With RPBE on rescaled rev-vdW-DF2 geometries, we obtain for C diffusion toward the bulk at the Si-terminated IrSi(011) surface (axes b < a < c, 1.3 C atoms/nm², from its most stable site up to 2.15 Å deep to that 2.15 to 4.3 Å deep) (remark: not checked against measurements; a whole plane shifted sideways, so it may depend on the slab's size) an effective barrier for the overall process, ZPE not included of 1.41 eV.
With a collision-limit estimate on r²SCAN-D4//PBE0-D3(BJ), we obtain for the gas-phase reaction AlCl2(NHiPr) → AlCl2 + NHiPr (remark: not checked against measurements) a log10 of an upper bound on the high-pressure rate constant in s⁻¹ at 200 °C of -23.4, a log10 of an upper bound on the high-pressure rate constant in s⁻¹ at 300 °C of -15.8 and a log10 of an upper bound on the high-pressure rate constant in s⁻¹ at 400 °C of -10.5.